Simulation summary

r2SCAN run on Hf4CS (#160) finished: net magnetic moment μ = 0.00 Bohr magnetons per atom
r2SCAN run on CsNaPd4P4 (P4/mmm), (001) surface finished: surface energy γ = 0.33 J m-2
r2SCAN run on ReAlSi (#141) finished: ρ = 9.93 g cm⁻³, energy above the convex hull of competing phases = 53 meV per atom, cohesive energy = 5.74 eV per atom
PBEsol run on HfO2: the (−111) surface of monoclinic HfO2 with 4 H added and 1 O removed, structure 49bf69 finished: energy relative to the initial configuration = -0.42 eV
r²SCAN+rVV10 run on In3TaS4 (#217) finished: ρ = 5.04 g cm⁻³, energy above the convex hull of competing phases = 217 meV per atom, cohesive energy = 4.22 eV per atom
r²SCAN+rVV10 run on h-BN finished: ΔHf = -1.41 eV per atom [measured: formation enthalpy = -60.7 kcal/mol (hexagonal, 298 K, combustion calorimetry)]
r2SCAN run on Dy2Tm3Pd2Tl (#121) finished: volume = 25.0 Å3/atom
r²SCAN+rVV10 run on TiSnF6 (#2) finished: ρ = 4.20 g cm⁻³, energy above the convex hull of competing phases = -33 meV per atom, cohesive energy = 4.95 eV per atom
r²SCAN+rVV10 run on ThNiSi(112) surface (#109), nonmagnetic calculation finished: surface energy γ = 1.64 J m-2
r²SCAN+rVV10 run on CsPd2TlGe2 (#99) finished: volume = 25.9 Å3/atom
r2SCAN run on double perovskite Ba2MgWO6 (Fm-3m) finished: modulus of rigidity = 82 GPa, tensile modulus = 205 GPa
r²SCAN+rVV10 run on GaZrTe (#139) finished: volume = 21.4 Å3/atom